Computed values

1. monoclinic hafnium(IV) oxide in #14, F replacing O (FO), site 4e at 0.43 0.17 0.66, in the growth that favours it most: r2SCAN with HSE06 band edges E<sub>form</sub> (E<sub>F</sub> at midgap) -1.51 eV
2. Hf<sub>0.259</sub>Sn<sub>0.741</sub>Se<sub>2</sub> in #164, random-alloy phase: r2SCAN+rVV10 E<sub>form</sub> -0.69 eV per atom
3. AuF2 in Cmce: r2SCAN+rVV10 bulk interlayer spacing 2.96 Å, minimum interatomic separation between neighbouring layers 2.91 Å
4. CuCd2InS4 in I-42m, (110) surface, ending in S over 2 Cd, from the bulk band edges: HSE06 electron affinity χ 4.59 eV
5. Mg2NbN3 in C2/c, Nb vacancy: r2SCAN with HSE06 band edges (remark: further charges may be stable) zero-phonon line for hole capture in charge state -4 1.28 eV, relaxation energy E<sub>rel</sub> (hole capture, initial charge -4) 0.40 eV, average phonon energy for hole capture in charge state -4 60 meV, Huang–Rhys factor (lower bound) for hole capture in the -4 charge state 6.6, classical activation energy for non-radiative capture of a hole by the defect with charge -4 0.48 eV, peak photon energy emitted if hole capture by the -4 charge state is radiative 0.88 eV
6. ZnS in F-43m, Ni migration by the interstitial mechanism, zinc-blende, charge +1, unpaired electrons: 1: r²SCAN (remark: The lowest form's or the saddle's largest moves, in the smaller cell and then in HSE06, add up to over 0.8 Å, so HSE06's value is less sure) 3D migration barrier 0.28 eV
7. BaGa<sub>4</sub>O<sub>7</sub> in #31, Si replacing Ga (SiGa), site 4b at 0.12 0.68 0.5: r2SCAN with HSE06 band edges (0/+1) charge transition level above the VBM 4.55 eV, (0/+1) charge transition level below the CBM 0.03 eV
8. AgPuF6 in R-3, Va_{Ag} (q = 0), μ_Ag at the Ag-rich limit: r²SCAN energy of formation 1.81 eV
9. GaAs, B migration by the interstitial mechanism, zinc-blende, charge +1: CCSD(T) embedded in RPA+ (remark: The region's orbitals weren't clearly set apart from the rest in both structures, so the two regions may not be alike) 3D migration barrier 0.71 eV
10. InGeTe in R-3m: r2SCAN+rVV10 calculated VBM–CBM gap 0.00 eV
11. AgBi<sub>4</sub>F<sub>13</sub> in #82, H in an interstitial position (H<sub>i</sub>): HSE06 (−1/+1) charge transition level above the VBM 3.64 eV, (−1/+1) charge transition level below the CBM 2.02 eV
12. C4H8Li2O8 in P-1, (1-11) surface, ending in H (out of C2H3) over HO, HO, O, C2H2 (out of C2H3) and H: r2SCAN+rVV10 outward shift δz of outer H atoms with respect to mid-slab -0.64 Å
13. AgIn0.75As0.25Se2 in R-3m, random alloy: r²SCAN ΔE<sub>mix</sub> -8.3 meV atom⁻¹, Ω (regular solution model) -0.178 eV per shared site, crystallographic density D<sub>x</sub> 6.89 g/cm3, V/V<sub>Vegard</sub> − 1 0.3 %
14. Cd<sub>2</sub>SnSiP<sub>4</sub> in #82, self-trapped hole polaron: r²SCAN (remark: no self-trapped carrier was found) E<sub>trap</sub> 0.00 eV
15. stannite Ag<sub>2</sub>CdGeSe<sub>4</sub>, antisite Ag on the Cd sublattice (AgCd): r2SCAN+rVV10 with HSE06 band edges (−1/0) charge transition level above the VBM 0.05 eV, (−1/0) charge transition level below the CBM 0.82 eV
16. lanthanum(III) selenite in #62, N replacing O (NO), site 8d at 0.07 0.04 0.85, in the growth that favours it most: r2SCAN with HSE06 band edges (remark: further charges may be stable) E<sub>form</sub> (E<sub>F</sub> at midgap) 3.20 eV
17. titanium trialuminide in #139, (101) facet, a half layer of Al termination above Al, Al, Ti, Al, Al, Al and Ti: r²SCAN directionally averaged tensile surface stress 2.1 N/m
18. SrAg<sub>2</sub>TiS<sub>4</sub> in #23, (010) facet, 2 S termination above SrAg<sub>2</sub>Ti, from the bulk band edges: HSE06 ionization energy 5.43 eV
19. CaAu<sub>2</sub>Si<sub>2</sub> in #139, (001) facet, Ca termination above Si and, on the other side, Si termination above 2 Au: r²SCAN average surface energy 1.34 J/m^2, average of the principal surface stresses (mean of both faces, tension positive) -0.8 N/m
20. ordered GeSe<sub>0.75</sub>S<sub>0.25</sub> in #31, (110) facet, GeS termination above GeSe, from the bulk band edges: HSE06 electron affinity χ 3.71 eV
21. Cs<sub>3</sub>CeHo<sub>2</sub>Te<sub>6</sub> in #12, neutral Cs-site vacancy (VCs), site 2a at 0 0 0, Cs-rich: r2SCAN+rVV10 energy of formation 2.26 eV
22. Zn<sub>2</sub>Ni<sub>3</sub>O<sub>8</sub> in #186, (10-10) facet, 2 O termination above Zn<sub>2</sub>NiO, from the bulk band edges: r2SCAN+U ionization energy 7.17 eV
23. D03 Ta<sub>3</sub>W, aluminum dissolved at low concentration: r²SCAN (remark: it replaces Ta; with a chemical potential of -0.01 eV for the replaced atom) heat of solution with respect to the pure elemental solute -0.52 eV
24. Sr<sub>3</sub>AlO<sub>4</sub>F in #140, (112) facet, a half layer of Sr<sub>4</sub>O<sub>2</sub> termination above 2 O: r²SCAN outward shift δz of outer O atoms with respect to mid-slab -0.30 Å